Within PET-OMat-S (machine-learned potential), SrLaZn₂Si₂ (strontium lanthanum zinc silicide) [P3̄m1] is found to have a volume of 23.5 Å³ per atom.
Within WC, Cd₃Be₂Se₅ (cadmium beryllium selenide) [Imm2] (remark: doubtful: it includes the strain energy of another functional's geometry) is found to have an energy of formation of -0.61 eV per atom.
Within AM05, SrPtBr₆ (strontium platinum bromide) [R3̄] is found to have a hole mass (harmonic mean over directions) of 1.808 m_e, a shear modulus (Hill average) of 8.53 GPa, a Young's modulus (Hill average) of 23.27 GPa, an elastic constant C11 of 41.57 GPa and an elastic constant C12 of 20.38 GPa.
Within r²SCAN+D3(BJ), TiZrPtS₆ (titanium zirconium platinum sulfide) [P3m1] (1 GPa) is found to have a volume of 19.7 Å³ per atom.
Within r²SCAN+D3(BJ), C4H12Cl2PtS2 [P21/c] is found to have a volume of 11.3 Å³ per atom.
Cr₅Fe intermetallic [Cmmm] was studied in DFT (r2SCAN) (remark: doubtful), where its energy of formation equals 0.14 eV per atom.
SrMg₂Ag₄ intermetallic [I4/mmm] (under uniaxial strain of +1% in the [110] direction) was studied in DFT (LDA) (remark: doubtful), where its density of states within about 0.2 eV of the Fermi level equals 0.333 states/eV per atom.
Within rev-vdW-DF2, W₂SeTe₃ [Pm] is found to have a volume of 25.4 Å³ per atom.